Task: estimate the r2SCAN+rVV10 result for MoSeTe (R3m) (+1.5% biaxial strain in the (0001) plane).
Answer: cell volume per atom 24 A^3/atom

Q: What does r2SCAN+rVV10 give for Ca3Sc4O9 (R-3)?
A: The cell volume per atom is 13 A^3/atom.

Q: What does r²SCAN give for trigonal AlIn₃N₃P (P3m1)?
A: The cell volume per atom is 16 A^3/atom.

Q: What does GGA-PBEsol give for rhombohedral ordered Mg₀.₅Zn₀.₅S₀.₅Se₀.₅ (R3m) (external pressure of 0.5 GPa)?
A: The cell volume per atom is 22 A^3/atom.